compound & space group & case & expt. & theory & result \\
\hline
HfTiSi2S8 & I-4m2 & -2.25% uniaxial strain along [100] & - & r2SCAN & frequency of the lowest Γ-point optical mode (negative values denote imaginary frequencies) -57.06 cm-1; direction-averaged optical dielectric constant 9.644; static refractive index n(0) averaged over directions 3.106 \\
PbIn & P4/mmm & - & - & r2SCAN & frequency of the lowest Γ-point optical mode (negative values denote imaginary frequencies) 43.26 cm-1 \\
MgGeN2 & I-42d & -3.6% (110) biaxial strain & - & PBEsol on HSE06 bands with spin–orbit coupling & electron mobility (directional average, 300 K) 559.1 cm2/V·s; electron mobility μ_n (avg. in strained plane, T = 300 K) 510.8 cm2/V·s; mobility of electrons along the normal to the strained plane at T = 300 K 655.7 cm2/V·s; μ_h,⊥ (⊥ to strained plane, T = 300 K) 45.28 cm2/V·s \\
AlInHg2I4 & P1 & under biaxial strain of +2.25% in the (001) plane, other dimensions fixed & - & N12-SX & calculated E_g^dir 2.392 eV \\
Zn2SnCd2Te5 & Imm2 & - & - & LDA & heat of formation -0.3 eV/atom \\
Cu2SrO2 & I41/amd & +0.8% strain applied along the [110] axis & unstrained Cu2SrO2 (tetragonal, I41/amd): band gap = 3.3 eV (direct) & LDA & calculated band-gap energy 1.7 eV \\
AuI & C2/m & - & - & GW (G₀W₀@HSE06) & calculated E_g^dir 2.729 eV \\
TiSc4O8 & C2/m & -1.5% (010) biaxial strain & - & PBEsol & average volume per atom 12 Å^3/atom \\
ordered InP0.5Sb0.5 & R3m & at 3 GPa & - & PBEsol & average volume per atom 28 Å^3/atom \\
BeMg4S3Te2 & R3m & - & - & r2SCAN+D3(BJ) & average volume per atom 25 Å^3/atom \\
Sc5AuS8 & F-43m & on the lattice of Sc5AgS8 & - & r2SCAN & average nearest-neighbor distance 2.495 Å; Au-site bond length averaged over the 4 nearest neighbours 2.488 Å \\
FeB2 & Pnma & at 10 GPa & - & LMBJ & calculated E_g^dir 0.820 eV \\